Computed values

According to DFT-HSE06, C on O's site next to interstitial F in alpha-quartz SiO2 (P3221) (remark: C_O–F_i(-3) can rearrange into a lower defect; C_O–F_i(-3) may not be converged; C_O–F_i can rearrange into a lower defect) has a metastable (2-/3-) triple acceptor level above the valence band of 5.61 eV and a metastable (2-/3-) triple acceptor level below the conduction band of 2.17 eV.

According to DFT-HSE06, the Ca_Zr-Mg_Zr associate in monoclinic ZrO₂ (P2₁/c, monoclinic) (remark: the host may rearrange around Ca_Zr–Mg_Zr(-2)) has a metastable (2-/3-) triple acceptor level above the valence band of 2.27 eV and a metastable (2-/3-) triple acceptor level below the conduction band of 2.94 eV.

According to DFT-HSE06, the O_P-V_P associate in zincblende InP (remark: the host may rearrange around O_P–v_P(0)) has a metastable (1+/0) donor level above the valence band of 0.68 eV and a metastable (1+/0) donor level below the conduction band of 0.67 eV.

At the DFT-HSE06 level, Si on La's site next to Zr on La's site in hexagonal La2O3 (P-3m1) (remark: the host may rearrange around Si_La–Zr_La(0)) shows a metastable (1+/0) donor level above the valence band of 4.11 eV, a metastable (1+/0) donor level below the conduction band of 1.19 eV, a metastable (0/1-) acceptor level above the valence band of 4.84 eV and a metastable (0/1-) acceptor level below the conduction band of 0.47 eV.

At the DFT-r2SCAN level, Ca on Al's site next to N on O's site in α-Al2O3 (R-3c) (remark: Ca_Al–N_O(+4) can rearrange into a lower defect; Ca_Al–N_O(+4) may not be converged; the host may rearrange around Ca_Al–N_O(+4)) shows a metastable (4+/3+) transition level above the valence band of -0.35 eV.

According to DFT-r2SCAN, Al on Mg's site next to F on O's site in MgO (Fm-3m) has a metastable (2+/1+) double donor level above the valence band of 5.22 eV and a metastable (1+/0) donor level above the valence band of 5.17 eV.

At the DFT-HSE06 level, a vacancy of Hf next to a vacancy of O in HfO2 (Pca21) shows a metastable (1-/2-) double acceptor level above the valence band of 1.39 eV and a metastable (1-/2-) double acceptor level below the conduction band of 4.70 eV.

According to DFT-r2SCAN, the Ga_Hf-Si_Hf associate in ordered Hf₀.₅Zr₀.₅O₂ (Pc, monoclinic) (ordered alloy phase) (remark: some electrons of Ga_Hf–Si_Hf(-3) may be the host's own) has a metastable (2-/3-) triple acceptor level above the valence band of 4.27 eV.